compound; symmetry; system; theory; remark; result
Al(CH3)3F(ads) → Al(CH3)2F(ads) + CH3(ads) on Mo(321); -; -; harmonic transition-state theory on r2SCAN+rVV10//rev-vdW-DF2; "the same calculation in rev-vdW-DF2 missed its lab check on barriers; a bond is so stretched that an adsorbate may be little more than its pieces; the barrier may be far too high, as the path may not begin at the reactant's lowest pose; the path may not begin at the reactant's pose"; "lg(k_fwd/s⁻¹) at 200 °C 9.4; lg(k_fwd/s⁻¹) at 300 °C 10.2; lg(k_fwd/s⁻¹) at 400 °C 10.7"
CuCl + SiH2I2 → CuI + SiH2ClI (gas-phase ligand exchange); -; -; PBE0-D3(BJ)//ωB97X-D3(BJ); not checked against measurements; H(TS) − H(separated reactants) at 298 K on the singlet (S = 0) surface -49.3 kJ mol⁻¹
aluminum nitride; -; Mo_Al center; r2SCAN with HSE06 band edges; "less sure for a partly filled d or f shell; the host's gap may be too narrow"; "(2+/+) level relative to the valence band maximum 1.80 eV; (2+/+) level's depth below the conduction band minimum 3.80 eV; (+/0) level relative to the valence band maximum 3.94 eV; (+/0) level's depth below the conduction band minimum 1.66 eV; (0/-) level relative to the valence band maximum 4.43 eV; (0/-) level's depth below the conduction band minimum 1.17 eV"
gas-phase reaction SiCl2(NMe2)2 → SiCl(NMe2)2 + Cl; -; -; PBE0-D3(BJ); -; "bond dissociation enthalpy at 298 K 468.1 kJ mol⁻¹; molar reaction entropy Δ_rS_m at 298 K and 1 bar 149 J/(mol K)"
amorphous Si3N4 with 4.3 NH2 and 4.3 NH per nm²; -; "reaction [C2H3O2]* + Hf(OiPr)4 → OiPr* + [C2H3O2]Hf(OiPr)3 (Hf(OiPr)4 = tetraisopropoxohafnium) at a full inhibitor layer of acetic acid (bound by AcOH + NH2* → C2H3O2* + NH3; 4.3 per nm²), less one molecule per cell,, 1.16 nm² cell"; HSE06-D3(BJ)//r2SCAN+rVV10; "not checked against measurements; crowded by its periodic images; from a constrained structure, not a true saddle; its edge-sharing tetrahedra may be unusually reactive; one patch of a glass that a learned potential made; the slab has a lower form"; activation barrier from the adsorbed state 2.13 eV
In-Zn-O in the amorphous phase (In:Zn at. ratio 1:1); -; "O atom (neighbours Zn at 1.99 Å (which has 3 O), In at 2.08 Å (5 O), In at 2.11 Å (5 O), Zn at 2.42 Å (4 O); 2.39 Å from the defect) at an O vacancy (charge 0; the missing O was bonded to 1 In and 3 Zn; nearest metals Zn at 1.5 Å, Zn at 1.7 Å, Zn at 1.7 Å, Zn at 2.7 Å and In at 3.0 Å)"; LAK with a full core hole on r2SCAN geometries; "such values missed their lab check; a learned potential made the glass; it may ionize in a larger cell; includes a lasting rearrangement of the glass"; "E_onset(with defect) − E_onset(without defect) for the same atom's O K-edge absorption -0.65 eV; O K-edge XAS centroid shift vs. the same atom in the defect-free structure -0.25 eV"
a free-standing (010) film of 6 cation layers cut from non-polar orthorhombic (Pbcn) Hf0.5Zr0.5O2; -; indexed on a 4.9 × 5.7 × 5.2 Å cell, Hf and Zr in alternate planes, with 1 H2O taken up on each face per 26 Å² cell; LDA on r2SCAN+rVV10 geometries; not checked against measurements; E(parent bulk) − E(monoclinic P21/c bulk) 194.4 meV per cation
CoSi2; Fm-3m; fluorite-type structure, under a constant hydrostatic pressure of 4 GPa, in tension along [100], other stresses relaxed, stress and strain counted from the hydrostatic state; DFT (PBEsol); past the first instability in r2SCAN; "true stress σ at a tensile strain of 15% 17.0 GPa; true stress σ at a tensile strain of 17.5% 19.2 GPa; true stress σ at a tensile strain of 20% 21.8 GPa; true stress σ at a tensile strain of 22.5% 24.9 GPa; true stress σ at a tensile strain of 25% 27.9 GPa; true stress σ at a tensile strain of 27.5% 30.7 GPa"
germanium; -; Mo_Ge center, neutral, 2 unpaired electrons, 1e20 defects/cm³, 300 K, relaxation-time approximation; PBEsol (partly with r2SCAN force constants) + T-matrix and Boltzmann transport; "the same calculation in r2SCAN missed its lab check; leaves out scattering by the defect's spin or reorientation; from a small supercell, whose images affect the defect strongly; the host's gap nearly or wholly closes in this functional"; "ν at 50% cumulative κL 0.95 THz; phonon mean free path Λ corresponding to a normalized cumulative thermal conductivity of 50% 690 nm"
formation of [Cu(C6H4O2)2]²⁻ from [Cu(C6H4O2)(H2O)2] and C6H4O2²⁻ with release of 2 H2O in aqueous solution; -; ligand, in any protonation state: catecholate; LC-ωPBE-D3(BJ)/SMD//B3LYP-D4 with no outer waters; "the same calculation in ωB97M-V/SMD missed its lab check; the method's mean absolute error on like measurements is 8.8 log units; a ligand is largely a radical, so the oxidation state is only formal"; base-10 logarithm of the binding constant K at 25 °C 27.9
a 5-layer stack of WSe2 in AbA BcB AbA BaB CbC stacking; -; sites lettered from the bottom, anions in capitals; r2SCAN+rVV10; -; "interlayer distance between the facing atomic planes of layers 1 and 2 from the bottom 3.279 angstrom; interlayer distance between the facing atomic planes of layers 2 and 3 from the bottom 3.273 angstrom; interlayer distance between the facing atomic planes of layers 3 and 4 from the bottom 3.259 angstrom; interlayer distance between the facing atomic planes of layers 4 and 5 from the bottom 3.279 angstrom"
wurtzite GaN with Ca on 4.17% of the cation sites and Ti on 4.17% of the cation sites; -; stress-free, one quasi-random Ga44Ca2Ti2N48 cell, uniform polarization reversal through the layered hexagonal structure; r2SCAN+rVV10; not checked against measurements; "switching barrier Eb 421.4 meV per formula unit; ΔE(reversed − initial), same dopant site occupancy 2.7 meV per formula unit; c-axis spontaneous polarization, half the polarization change on switching 131.3 μC/cm2"
wurtzite-type ZnO with magnesium substituted on 16.7% of the cation sites; -; (0001) film at +1% biaxial strain, one quasi-random Zn40Mg8O48 cell; DFT (PBEsol); not checked against measurements; "low-frequency dielectric constant for E ⊥ c, clamped cell 9.02; low-frequency dielectric constant for E ∥ c, clamped cell 10.08"
(11-20)-plane 180° domain wall of wz-Al0.583Mg0.208Ti0.208N; -; the armchair inversion boundary, one random arrangement of 240 sites; PBEsol on r2SCAN+rVV10 geometries; not checked against measurements; "areal energy density of the domain wall 212 mJ/m²; mean areal energy barrier for flat-wall motion over one step 185 mJ/m²"
Ru2Al3; I4/mmm; F trapped at a vacancy of Ru, F next to 5 Al; r2SCAN meta-GGA; -; "net Bader charge of fluorine -1.06 e; Bader atomic volume of fluorine 10.9 Å3"
the second transition state in the aqueous cleavage of the Si-O bond of Si(OSiH3)2(SiH3)-OSiH3 (a cluster model of silicon's native oxide) by water; -; "3 further explicit waters, in pure water, associative path; at this point: Si-O breaks and H transfer"; B3LYP-D4/C-PCM; -; "d(Si–O) for the bond to the leaving group 1.947 angstrom; imaginary-mode frequency νi (magnitude) 463 cm^-1"